Calculated properties

HSE predicts that a substitutional tungsten impurity in cubic diamond (C) (net spin 0 μB at charge +2 and 1 μB at charge +1) (remark: such energies were too low in their lab check) has a vertical emission energy for radiative electron capture at charge state +2 of 4.02 eV and a vertical absorption energy for exciting a valence band electron to the defect at charge +2 of 1.28 eV. HSE predicts that As on Si's site next to interstitial F in diamond cubic Si (space group Fd-3m) (net spin 0 μB at charge +2 and 1 μB at charge +1) (remark: one charge is never the lowest (negative U); the pair isn't bound at some charges; such energies were too low in their lab check) has a vertical emission energy for radiative electron capture at charge state +2 of 0.32 eV, an E_opt (vertical), electron photoionization to the conduction band from charge +1 of 0.69 eV, a vertical luminescence energy for valence-band hole capture, initial defect charge +1 of 0.45 eV and a vertical absorption energy for exciting a valence band electron to the defect at charge +2 of 0.82 eV. r²SCAN gives C on O's site in HfZrO4 (space group Pc) (on the O site with 2 Hf + 2 Zr neighbours at a mean 2.19 Å, net spin 1 μB at charge +3 and 0 μB at charge +2) (remark: it has rearranged away from the named sites; such energies were too low in their lab check) a vertical emission energy for radiative electron capture at charge state +3 of 1.27 eV and an E_opt (vertical), electron photoionization to the conduction band from charge +2 of 3.40 eV. HISS predicts that the oxygen vacancy neighboring hydrogen in an interstitial position in m-HfO2 (on the O site with 3 Hf neighbours at a mean 2.08 Å, net spin 1 μB at charge +2 and 0 μB at charge +1, in a metastable form at charge +1) (remark: one charge is never the lowest (negative U); the pair isn't bound at some charges; such values missed their lab check) has a vertical emission energy for radiative electron capture at charge state +2 of 0.88 eV and an E_opt (vertical), electron photoionization to the conduction band from charge +1 of 3.09 eV. HSE predicts that fluorine replacing carbon neighboring fluorine in an interstitial position in 4H-SiC (space group P6_3mc) (on the quasi-cubic site of C, net spin 1 μB at charge +1 and 0 μB at charge 0) (remark: such energies were too low in their lab check) has a vertical emission energy for radiative electron capture at charge state +1 of 0.27 eV, an E_opt (vertical), electron photoionization to the conduction band from charge 0 of 0.56 eV, a vertical luminescence energy for valence-band hole capture, initial defect charge 0 of 2.58 eV and a vertical absorption energy for exciting a valence band electron to the defect at charge +1 of 2.87 eV. HSE gives germanium replacing aluminum neighboring the oxygen vacancy in alpha-Al2O3 (net spin 0 μB at charge +1 and 1 μB at charge 0) (remark: such energies were too low in their lab check) a vertical emission energy for radiative electron capture at charge state +1 of 1.05 eV, an E_opt (vertical), electron photoionization to the conduction band from charge 0 of 3.71 eV, a vertical luminescence energy for valence-band hole capture, initial defect charge 0 of 4.40 eV and a vertical absorption energy for exciting a valence band electron to the defect at charge +1 of 7.07 eV. HSE predicts that the nitrogen vacancy neighboring hydrogen in an interstitial position in β-Si3N4 (on the N site with 3 Si neighbours at a mean 1.73 Å, net spin 0 μB at charge 0 and 1 μB at charge -1, in a metastable form at charge -1) (remark: one charge is never the lowest (negative U); such energies were too low in their lab check) has a vertical emission energy for radiative electron capture at charge state 0 of 0.18 eV, an E_opt (vertical), electron photoionization to the conduction band from charge -1 of 1.83 eV, a vertical luminescence energy for valence-band hole capture, initial defect charge -1 of 3.94 eV and a vertical absorption energy for exciting a valence band electron to the defect at charge 0 of 5.59 eV. DD-r²SCAN gives fluorine replacing oxygen neighboring the gallium vacancy in beta-Ga2O3 (on the Ga site with 4 O neighbours at a mean 1.84 Å and the O site with 3 Ga neighbours at a mean 1.91 Å, net spin 1 μB at charge -1 and 0 μB at charge -2, in a metastable form at charge -1) (remark: the host also self-traps holes; such values missed their lab check) a vertical luminescence energy for valence-band hole capture, initial defect charge -2 of 0.99 eV and a vertical absorption energy for exciting a valence band electron to the defect at charge -1 of 3.80 eV. DD-r²SCAN predicts that carbon replacing oxygen in m-ZrO2 (on the O site with 3 Zr neighbours at a mean 2.09 Å, net spin 0 μB at charge +6 and 1 μB at charge +5) (remark: it has rearranged away from the named sites; one charge is never the lowest (negative U); an unsure charge correction; such values missed their lab check) has a vertical emission energy for radiative electron capture at charge state +6 of 1.11 eV and an E_opt (vertical), electron photoionization to the conduction band from charge +5 of 4.92 eV. HSE predicts that manganese replacing tin in cassiterite (SnO2) (net spin 4 μB at charge +1 and 3 μB at charge 0) (remark: such energies were too low in their lab check) has a vertical emission energy for radiative electron capture at charge state +1 of 1.44 eV and a vertical absorption energy for exciting a valence band electron to the defect at charge +1 of 1.42 eV. HISS gives N on O's site in hexagonal La2O3 (space group P-3m1) (net spin 0 μB at charge +1 and 1 μB at charge 0, in a metastable form at charge 0) (remark: one charge is never the lowest (negative U); the host also self-traps holes; such values missed their lab check) a vertical luminescence energy for valence-band hole capture, initial defect charge 0 of 3.71 eV.